Computed values

## AgCuSc₂Se₄ [I4̄2m, No. 121]
r2SCAN meta-GGA results
calculated smallest direct gap: 1.540 eV

## CaSnI4 [C2/m]
rVV10 results
energy of formation: -1.44 eV/atom

## Zr₃InC [Pm3̄m, No. 221]
r2SCAN meta-GGA results
density of states within about 0.2 eV of the Fermi level: 0.461 states/eV per atom
Drude plasma energy (mean over directions): 3.280 eV
resistivity times mean free path, ρλ (mean over directions): 19.09 10⁻¹⁶ Ω m²

## Pt₃Zn [P4/mmm, No. 123]
DFT (PBEsol) results
density of states within about 0.2 eV of the Fermi level: 0.963 states/eV per atom
mean Fermi velocity: 4.055 10⁵ m/s
Drude plasma energy (mean over directions): 6.725 eV
Drude plasma energy (in the basal plane): 7.484 eV
Drude plasma energy (along c): 4.861 eV
resistivity times mean free path, ρλ (mean over directions): 7.142 10⁻¹⁶ Ω m²